HISS gives Co₅Fe (P6̄2m) (remark: doubtful: the cell isn't fully relaxed) a magnetization M of 2.24 Bohr magnetons per atom.